| Formula | Space group | Case | Functional | Remark | Result |
|---|---|---|---|---|---|
| calcium cyanamide | No. 166 | - | r²SCANh | - | calculated band gap 4.68 eV |
| TiNb₂RuN₄ | No. 25 | - | PET-OMAD-S (machine-learned potential) | - | formation energy -0.99 eV per atom |
| SrPtP | No. 194 | - | r2SCAN meta-GGA | - | volume 22.0 Å³ per atom |
| KNaZnO₂ | No. 15 | - | DFT (PBEsol) | without LO-TO splitting | highest zone-center phonon 523 cm⁻¹ |
| Al₃As₂Sb | No. 186 | - | DFT (PBEsol) | - | formation energy -0.29 eV per atom |
| Sc₆Se₅S | No. 189 | - | r²SCAN-L | - | density of states within about 0.4 eV of the Fermi level 0.690 states/eV per atom; energy of mixing from ScS and ScSe in the P63/mmc structure 4.593 meV/atom |
| V₂PdN | No. 194 | - | r2SCAN meta-GGA | - | density 8.006 g/cm³; mean distance to the nearest neighbour 2.159 Å; lattice constant a 2.880 Å; lattice constant c 12.84 Å; mean distance from the V site to its 3 nearest neighbours 1.974 Å |
| Hf₂Ti₂Ru | No. 166 | - | MACE-MPA-0 (machine-learned potential) | - | formation energy -0.34 eV per atom |
| NaAcPb₂Se₄ | No. 139 | - | mTASK | - | hole mass (harmonic mean over directions) 0.184 m_e |
| chalcopyrite copper aluminum disulfide | - | +1.5% biaxial strain in the (110) plane | DFT (PBEsol) | - | energy relative to the unstrained cell 3.993 meV/atom; mean in-plane stress, positive in tension 2.345 GPa |
| Ca₂ScTaO₆ | No. 123 | - | r²SCAN+D3(BJ)-ATM | doubtful | hole mass (harmonic mean over directions) 0.776 m_e |
| Na2LuScSeS3 | Pm | - | DFT (PBEsol) | - | lowest optical phonon at the zone centre (negative if imaginary) 81.67 cm⁻¹; mean electronic relative permittivity 6.162; long-wavelength refractive index (mean over directions) 2.482 |
| Ti₆AgGe | No. 187 | - | r2SCAN meta-GGA | - | density 5.907 g/cm³; mean distance to the nearest neighbour 2.806 Å; lattice constant a 5.692 Å; lattice constant c 4.686 Å; mean distance from the Ge site to its 12 nearest neighbours 2.838 Å |
| Pb₂SnSeTe₂ | No. 44 | - | HSE06 hybrid DFT | - | formation energy -0.43 eV per atom |
| NbMo | Amm2 | - | HSE06 hybrid DFT | - | formation energy -0.08 eV per atom |
| CrIn4 | Im-3m | - | DFT-LDA | - | lowest optical phonon at the zone centre (negative if imaginary) 39.92 cm⁻¹ |